We ran transition-state theory on HSE06-D3(BJ)//r2SCAN+rVV10 on MoO2Cl2 adsorbed on a full inhibitor layer of butyltrihydroxysilane (bound by Si(nBu)(OH)3 + OH* → SiC4H11O3* + H2O; 3.6 per nm²), less one molecule per cell, on a-Al2O3 slab with 7.2 surface OH per nm² (1.11 nm² slab cell, gas phase at 10 Pa) (remark: not checked against measurements; one patch of a glass that a learned potential made; the reference layer relaxed to a lower form; the slab has a lower form; with estimated vibrations) and found that its log10 of the fractional coverage of physisorbed or chemisorbed intact molecules in equilibrium with the gas at 400 °C, not counting reactions is -6.2. When HfCl4 adsorbed on a full inhibitor layer of 3-hexyne (bound by hexyne → C6H9* + ½ H2; 3.4 per nm²), less one molecule per cell, on W(110) (clean surface) (1.48 nm² slab cell, gas phase at 10 Pa) is calculated with transition-state theory on rev-vdW-DF2//r2SCAN+rVV10 (remark: not checked against measurements; with estimated vibrations), the log10 of the fractional coverage of physisorbed or chemisorbed intact molecules in equilibrium with the gas at 250 °C, not counting reactions is -8.4. We ran transition-state theory on rev-vdW-DF2//r2SCAN+rVV10 on (1,3-cyclohexadiene)(p-cymene)ruthenium adsorbed on a full inhibitor layer of (dimethylamino)trimethylsilane (bound by SiMe3(NMe2) → SiC5H14N* + ½ H2; 1.9 per nm²), less one molecule per cell, on Ru(0001) (clean surface) (1.57 nm² slab cell, gas phase at 10 Pa) (remark: not checked against measurements; with estimated vibrations) and found that its log10 of the fractional coverage of physisorbed or chemisorbed intact molecules in equilibrium with the gas at 250 °C, not counting reactions is 0.0. We ran transition-state theory on optB88-vdW//r2SCAN+rVV10 on bis(ethylcyclopentadienyl)ruthenium adsorbed on a full inhibitor layer of acetylacetone (enol) (bound by Hacac + NH2* → C5H7O2* + NH3; 3.4 per nm²) on amorphous Si3N4 with 4.3 NH2 and 4.3 NH per 100 Å² of surface (1.16 nm² slab cell, gas phase at 10 Pa) (remark: not checked against measurements; one patch of a glass that a learned potential made; the slab has a lower form; with estimated vibrations) and found that its log10 of the fractional coverage of physisorbed or chemisorbed intact molecules in equilibrium with the gas at 250 °C, not counting reactions is -6.0.